[DFT (PBEsol)] LuOH (space group F-43m): harmonic mean of the directional hole effective masses = 1.620 m₀, arithmetic mean of the Voigt and Reuss shear moduli = 81.91 GPa, Hill-averaged Young's modulus = 206.4 GPa, elastic stiffness constant C11 = 267.0 GPa, elastic stiffness constant C12 = 81.74 GPa
[r2SCAN+rVV10] La3Ag2NiGa2Sn (space group Ima2): V/N = 22.8 Å³/atom